{"formula": "amorphous Zr84Hf10La6 oxynitride with 8% N", "xc": "r2SCAN+rVV10", "remark": "a learned potential made the glass; this method failed its lab check; its conductivities tend to be low", "harmonic (Allen-Feldman) thermal conductivity at 600 K [W/m-K]": 1.10}
{"formula": "Ge25Sb9Te5Se61 glass", "xc": "r2SCAN+rVV10", "remark": "a learned potential made the glass; this method failed its lab check; its conductivities tend to be low", "harmonic (Allen-Feldman) thermal conductivity at 600 K [W/m-K]": 0.146}
{"formula": "69.8HfO2·26ZrO2·4.2Al2O3 glass", "xc": "r2SCAN+rVV10", "remark": "a learned potential made the glass; this method failed its lab check; its conductivities tend to be low", "harmonic (Allen-Feldman) thermal conductivity at 100 K [W/m-K]": 0.420, "harmonic (Allen-Feldman) thermal conductivity at 150 K [W/m-K]": 0.592, "harmonic (Allen-Feldman) thermal conductivity at 200 K [W/m-K]": 0.723, "harmonic (Allen-Feldman) thermal conductivity at 250 K [W/m-K]": 0.820, "harmonic (Allen-Feldman) thermal conductivity at 400 K [W/m-K]": 0.976, "harmonic (Allen-Feldman) thermal conductivity at 500 K [W/m-K]": 1.02}
{"formula": "Si0.81Ca0.19O0.943N0.578 glass", "xc": "r2SCAN+rVV10", "remark": "a learned potential made the glass; the cells have voids; this method failed its lab check; its conductivities tend to be low", "harmonic (Allen-Feldman) thermal conductivity at 100 K [W/m-K]": 0.430, "harmonic (Allen-Feldman) thermal conductivity at 150 K [W/m-K]": 0.633, "harmonic (Allen-Feldman) thermal conductivity at 200 K [W/m-K]": 0.779, "harmonic (Allen-Feldman) thermal conductivity at 250 K [W/m-K]": 0.886, "harmonic (Allen-Feldman) thermal conductivity at 400 K [W/m-K]": 1.07, "harmonic (Allen-Feldman) thermal conductivity at 500 K [W/m-K]": 1.14}
{"formula": "64ZrO2·36TiO2 glass", "xc": "r2SCAN+rVV10", "remark": "a learned potential made the glass; this method failed its lab check; its conductivities tend to be low", "harmonic (Allen-Feldman) thermal conductivity at 600 K [W/m-K]": 1.31}
{"formula": "Si0.87Al0.13O1.36N0.384 glass", "xc": "r2SCAN+rVV10", "remark": "a learned potential made the glass; this method failed its lab check; its conductivities tend to be low", "harmonic (Allen-Feldman) thermal conductivity at 100 K [W/m-K]": 0.445, "harmonic (Allen-Feldman) thermal conductivity at 150 K [W/m-K]": 0.652, "harmonic (Allen-Feldman) thermal conductivity at 200 K [W/m-K]": 0.802, "harmonic (Allen-Feldman) thermal conductivity at 250 K [W/m-K]": 0.913, "harmonic (Allen-Feldman) thermal conductivity at 400 K [W/m-K]": 1.11, "harmonic (Allen-Feldman) thermal conductivity at 500 K [W/m-K]": 1.19}
{"formula": "71SnO2·29ZrO2 glass", "xc": "r2SCAN+rVV10", "remark": "a learned potential made the glass; this method failed its lab check; its conductivities tend to be low", "harmonic (Allen-Feldman) thermal conductivity at 100 K [W/m-K]": 0.445, "harmonic (Allen-Feldman) thermal conductivity at 150 K [W/m-K]": 0.613, "harmonic (Allen-Feldman) thermal conductivity at 200 K [W/m-K]": 0.735, "harmonic (Allen-Feldman) thermal conductivity at 250 K [W/m-K]": 0.821, "harmonic (Allen-Feldman) thermal conductivity at 400 K [W/m-K]": 0.958, "harmonic (Allen-Feldman) thermal conductivity at 500 K [W/m-K]": 1.00}
{"formula": "amorphous In75Si25 oxide", "xc": "r2SCAN+rVV10", "remark": "a learned potential made the glass; this method failed its lab check; its conductivities tend to be low", "harmonic (Allen-Feldman) thermal conductivity at 600 K [W/m-K]": 0.744}
{"formula": "93HfO2·7PbO glass", "xc": "r2SCAN+rVV10", "remark": "a learned potential made the glass; this method failed its lab check; its conductivities tend to be low", "harmonic (Allen-Feldman) thermal conductivity at 100 K [W/m-K]": 0.398, "harmonic (Allen-Feldman) thermal conductivity at 150 K [W/m-K]": 0.548, "harmonic (Allen-Feldman) thermal conductivity at 200 K [W/m-K]": 0.664, "harmonic (Allen-Feldman) thermal conductivity at 250 K [W/m-K]": 0.748, "harmonic (Allen-Feldman) thermal conductivity at 400 K [W/m-K]": 0.885, "harmonic (Allen-Feldman) thermal conductivity at 500 K [W/m-K]": 0.927}
{"formula": "36.1Nb2O5·63.9TiO2 glass", "xc": "r2SCAN+rVV10", "remark": "a learned potential made the glass; this method failed its lab check; its conductivities tend to be low", "harmonic (Allen-Feldman) thermal conductivity at 600 K [W/m-K]": 1.08}
{"formula": "B64N29H7 glass (at.%, ρ = 3.092 g/cm³)", "xc": "r2SCAN+rVV10", "remark": "a learned potential made the glass; the glass is under strong stress; this method failed its lab check; its conductivities tend to be low", "harmonic (Allen-Feldman) thermal conductivity at 600 K [W/m-K]": 3.28}
{"formula": "Sn14As5Te9Se72 glass", "xc": "r2SCAN+rVV10", "remark": "a learned potential made the glass; this method failed its lab check; its conductivities tend to be low", "harmonic (Allen-Feldman) thermal conductivity at 600 K [W/m-K]": 0.135}
{"formula": "Al0.55Si0.45O1.07N0.437 glass", "xc": "r2SCAN+rVV10", "remark": "a learned potential made the glass; this method failed its lab check; its conductivities tend to be low", "harmonic (Allen-Feldman) thermal conductivity at 100 K [W/m-K]": 0.507, "harmonic (Allen-Feldman) thermal conductivity at 150 K [W/m-K]": 0.787, "harmonic (Allen-Feldman) thermal conductivity at 200 K [W/m-K]": 0.997, "harmonic (Allen-Feldman) thermal conductivity at 250 K [W/m-K]": 1.15, "harmonic (Allen-Feldman) thermal conductivity at 400 K [W/m-K]": 1.42, "harmonic (Allen-Feldman) thermal conductivity at 500 K [W/m-K]": 1.51}
{"formula": "49.6HfO2·19.5La2O3·18Al2O3·12.8Y2O3 glass", "xc": "r2SCAN+rVV10", "remark": "a learned potential made the glass; this method failed its lab check; its conductivities tend to be low", "harmonic (Allen-Feldman) thermal conductivity at 600 K [W/m-K]": 0.917}
{"formula": "amorphous Ge29Sb18S53", "xc": "r2SCAN+rVV10", "remark": "a learned potential made the glass; this method failed its lab check; its conductivities tend to be low", "harmonic (Allen-Feldman) thermal conductivity at 600 K [W/m-K]": 0.202}
{"formula": "amorphous C61Si26N13 at 2.732 g/cm³", "xc": "r2SCAN+rVV10", "remark": "a learned potential made the glass; this method failed its lab check; its conductivities tend to be low", "harmonic (Allen-Feldman) thermal conductivity at 100 K [W/m-K]": 0.458, "harmonic (Allen-Feldman) thermal conductivity at 150 K [W/m-K]": 0.768, "harmonic (Allen-Feldman) thermal conductivity at 200 K [W/m-K]": 1.02, "harmonic (Allen-Feldman) thermal conductivity at 250 K [W/m-K]": 1.21, "harmonic (Allen-Feldman) thermal conductivity at 400 K [W/m-K]": 1.55, "harmonic (Allen-Feldman) thermal conductivity at 500 K [W/m-K]": 1.67}